Computed values

Within r2SCAN+rVV10, the band of the bend of OH bonded to Si (mixed with the motion of the slab's own bonds; 2 modes per cell) at the reacting site before the step O-H* + Hf(NEtMe)4 → O-Hf(NEtMe)3* + HNEtMe on Si(100)-(2×1), with one OH and one H on each dimer, and every OH on the same side of the row (1.2 nm² cell) is found to have a position of the band's lowest-lying mode in the harmonic approximation of 889 cm-1 and a highest harmonic frequency in the band of 900 cm-1.
Within r2SCAN+rVV10, the band of the Si-O stretch of OH bonded to Si (mixed with the bend of OH bonded to Si; motion of the slab's own bonds; the lower in wavenumber of 2 such; 7 modes per cell) on Q³ α-cristobalite SiO2(101) surface (4.9 SiOH nm⁻²) (A_cell = 1.6 nm²) (remark: such values missed their lab check in r2SCAN+rVV10) is found to have a position of the band's lowest-lying mode in the harmonic approximation of 889 cm-1 and a highest harmonic frequency in the band of 912 cm-1.
The band of the bend of CH bonded to two C (mixed with the bend of CH bonded to two C and Hf; the 7th highest in wavenumber of 7 such; 2 modes per cell) at the reacting site after the step O-H* + Hf(MeCp)2Me(OMe) → O-Hf(MeCp)2(OMe)* + CH4 on hydroxylated α-Al2O3(0001) slab bearing 15.3 bridging OH per square nanometer of surface (A_cell = 1.4 nm²) was studied in r2SCAN+rVV10 (remark: such values missed their lab check in r2SCAN+rVV10; the product may have lower forms), where its position of the band's lowest-lying mode in the harmonic approximation equals 744 cm-1 and its highest harmonic frequency in the band equals 753 cm-1.
The band of the bend of OH bonded to three La (mixed with the bend of OH bonded to two La; the 5th highest in wavenumber of 6 such; 6 modes per cell) on hydroxylated (0001) surface of hexagonal La2O3 with 10.0 OH groups per square nanometer (A_cell = 1.2 nm²) was studied in r2SCAN+rVV10 (remark: such values missed their lab check in r2SCAN+rVV10; one of several forms of this termination), where its position of the band's lowest-lying mode in the harmonic approximation equals 463 cm-1, its highest harmonic frequency in the band equals 557 cm-1, its harmonic infrared absorption frequency for surface-normal polarisation equals 522 cm-1 and its harmonic vibrational frequency (E ∥ surface) equals 515 cm-1.